DFT results

Calculations on interstitial O in Cu3Al (Pmmn) (with the a axis shorter than b) with r2SCAN meta-GGA yield a relaxation volume V<sub>rel</sub> calculated with a supercell of 192 lattice sites of 10.5 Å³, a d<sub>min</sub>(defect–Al) of 1.86 Å and a Bader charge of the O defect atom of -1.58 e. Calculations on the reaction C3H9OSi* + H2O → C3H10OSi + OH* at a full inhibitor layer of (dimethylamino)trimethylsilane (bound by SiMe3(NMe2) + H* → SiC3H9* + C2H7N; 2.7 per nm²) on amorphous MoO<sub>3</sub> with an OH density of 4.1 nm⁻², as a model of native Mo oxide (1.46 nm² of surface per supercell) with rev-vdW-DF2//r2SCAN+rVV10 (remark: r2SCAN+rVV10 missed its lab check on layers' densities and losses; one patch of a glass that a learned potential made) yield a reaction energy with the products still adsorbed, referenced to the separated reactants of 0.00 eV, an overall reaction energy, separated reactants to separated products of 0.66 eV and an energy required to desorb the gaseous product of 0.66 eV.